Computed values

- Ca2BiSbO6 (R3), at 600 K: r²SCAN frequency below which phonons contribute 50% of κL in 100 nm grains 57 1/cm, frequency below which phonons contribute 90% of κL in 100 nm grains 286 1/cm
- SnHgCuAgS4 (I-4, No. 82): r²SCAN root-mean-square displacement of Ag along one axis at 298 K 0.177 angstrom, root-mean-square displacement of Cu along one axis at 298 K 0.143 angstrom, root-mean-square displacement of Hg along one axis at 298 K 0.161 angstrom, root-mean-square displacement of Sn along one axis at 298 K 0.104 angstrom, root-mean-square displacement of S along one axis at 298 K 0.119 angstrom
- AlZr3C2 MAX phase (P63/mmc, No. 194): r²SCAN percent change in lattice parameter a per 1% change in volume 0.30, per cent change in c-axis length for a unit-cell volume change of 1 per cent 0.40
- MgBa2B2S6 (C2/m, No. 12), negative charge carriers (e⁻): r²SCAN + SOC absolute Seebeck coefficient S(T = 900 K) at doping level N = 1e+18 cm⁻³ -659 uV/K, absolute Seebeck coefficient S(T = 900 K) at doping level N = 1e+19 cm⁻³ -461 uV/K, absolute Seebeck coefficient S(T = 900 K) at doping level N = 1e+20 cm⁻³ -265 uV/K, absolute Seebeck coefficient S(T = 900 K) at doping level N = 1e+21 cm⁻³ -88 uV/K
- intermetallic CoIn3 (P42/mnm, No. 136): r²SCAN + SOC (remark: The undoped crystal's own electrons and holes change the coefficient by 10 μV/K or more up to 10²¹ per cm³ at 300 K, up to 10²¹ at 600 K and up to 10²¹ at 900 K, and the second set's often at heavier doping and lower temperature too. Those values, of which some even have their sign reversed, hang on the overlap, and on giving electrons and holes the same relaxation time) intrinsic thermopower at 300 K with a scattering rate proportional to the density of states -19 uV/K, intrinsic thermopower at 600 K with a scattering rate proportional to the density of states -29 uV/K, intrinsic thermopower at 900 K with a scattering rate proportional to the density of states -35 uV/K
- TlV5S8 (Cm): r²SCAN F_vib including zero-point energy at 50 K 42 meV/atom, F_vib including zero-point energy at 100 K 39 meV/atom, F_vib including zero-point energy at 200 K 24 meV/atom, F_vib including zero-point energy at 298 K 0.0 meV/atom, F_vib including zero-point energy at 600 K -115 meV/atom, F_vib including zero-point energy at 1000 K -326 meV/atom
- SrYCuSe3 (strontium yttrium copper selenide) (Cmcm, No. 63): r²SCAN + SOC intrinsic thermopower at 600 K with a scattering rate proportional to the density of states -616 uV/K, intrinsic thermopower at 900 K with a scattering rate proportional to the density of states -548 uV/K
- Al8SbAs7 (F-43m, No. 216): r²SCAN (remark: signs depend on the cell's orientation) clamped-ion electro-optic coefficient r41 1.66 pm/V
- baddeleyite-type TiO2 (P21/c): r²SCAN closest Ti–O contact distance 1.86 angstrom
- Ta2CrB2 (tantalum chromium boride) (P4/mbm, No. 127): PBEsol + SOC electron–phonon coupling constant λ 0.15, proportion of the total e-ph coupling strength λ carried by the three lowest-lying branches 13 %, SC transition temperature (Tc) 0.00 K, anisotropic superconducting transition temperature 0.00 K, electronic specific heat coefficient γ including electron-phonon enhancement 3.5 mJ/(K² mol of formula units), density of states at the Fermi level for both spins 0.26 per eV per atom
- SnZn2SiAs4 (I-4, No. 82): HSE06 + SOC intrinsic thermopower at 900 K with a scattering rate proportional to the density of states -700 uV/K
- Ge2Ta2O7 (Cmc21, No. 36), negative charge carriers (e⁻): r²SCAN + SOC absolute Seebeck coefficient S(T = 900 K) at doping level N = 1e+18 cm⁻³ -654 uV/K, absolute Seebeck coefficient S(T = 900 K) at doping level N = 1e+19 cm⁻³ -456 uV/K, absolute Seebeck coefficient S(T = 900 K) at doping level N = 1e+20 cm⁻³ -263 uV/K, absolute Seebeck coefficient S(T = 900 K) at doping level N = 1e+21 cm⁻³ -103 uV/K
- MgCd2O3 (Cc), holes: r²SCAN + SOC (remark: The undoped crystal's own electrons and holes change the coefficient by 10 μV/K or more up to 10¹⁸ per cm³ at 900 K, and the second set's often at heavier doping and lower temperature too. Those values hang on the gap, and on giving electrons and holes the same relaxation time. r2SCAN usually makes a gap too narrow. HSE06 gives these bands a gap of 2.01 eV) absolute Seebeck coefficient S(T = 900 K) at doping level N = 1e+18 cm⁻³ 317 uV/K, absolute Seebeck coefficient S(T = 900 K) at doping level N = 1e+19 cm⁻³ 640 uV/K, absolute Seebeck coefficient S(T = 900 K) at doping level N = 1e+20 cm⁻³ 451 uV/K, absolute Seebeck coefficient S(T = 900 K) at doping level N = 1e+21 cm⁻³ 256 uV/K
- BaBi2Mo4O16 (C2/c): r²SCAN frequency of the most intense IR-active phonon 670 1/cm, band strength A of the most intense IR absorption 3898 km/mol, total IR intensity 22180 km/mol, max. polar LO freq. 975 1/cm
- FeON (I4/mmm, No. 139), at 300 kelvin: r²SCAN frequency below which phonons contribute 50% of κL in 100 nm grains 140 1/cm, frequency below which phonons contribute 90% of κL in 100 nm grains 258 1/cm
- lanthanum orthoantimonate (P21/c, No. 14): r²SCAN Frohlich constant for electrons 2.41, electron polaron binding energy Ep 139 meV, effective mass of the electron polaron 0.88 m_0, αh 4.69, E_bind of the hole polaron 279 meV, effective longitudinal optical phonon frequency 56 meV
- Ga4TeSe3 (P63mc, No. 186), at 600 kelvin: r²SCAN+rVV10 median free path ℓ of the phonons that carry heat 49 nm, median vg of heat-carrying phonons 2.0 km s⁻¹, median phonon lifetime (heat-carrying modes) 19 ps
- Na2K4SbAs (P-6m2, No. 187): r²SCAN+rVV10 maximum phonon wavenumber 185 1/cm, maximum ωLO(Γ) 185 1/cm, average phonon frequency ⟨ω⟩ 106 1/cm, first-moment Debye temperature 204 K, largest phonon band gap 7 1/cm, zero-point energy correction 19.8 meV/atom
- Sr3FeMoO7 (strontium iron molybdenum oxide) (I4mm, No. 107): r²SCAN+U computed minimum direct energy gap 1.06 eV
- α-ZrBa2F8: r²SCAN effective longitudinal optical phonon frequency 41 meV
- tantalum tetrachloride (C2/m, No. 12), at 600 kelvin: r²SCAN+rVV10 phonon thermal conductivity 1.5 W/m·K, isotopically pure lattice thermal conductivity 1.5 W/m·K, κ_lat (grain size 100 nm) 1.3 W/m·K, lattice contribution to the thermal diffusivity 0.88 mm²/s, constant-volume heat capacity 1.67 MJ/(m³ K), heat-capacity-weighted phonon–phonon linewidth in per cent of frequency 4.9
- intermetallic Pd5Au2In (I4/mmm, No. 139): PBEsol + SOC ρa(300 K) 8.5 μΩ-cm, c-axis resistivity at 300 K 17 μΩ-cm
- Al4SrSb2O12 (I4/m, No. 87): r²SCAN percent change in lattice parameter a per 1% change in volume 0.39, per cent change in c-axis length for a unit-cell volume change of 1 per cent 0.22
- SrCuScS3 (strontium copper scandium sulfide) (Cmcm, No. 63): r²SCAN gravimetric heat capacity at constant volume (298 K) 0.472 J/(g K)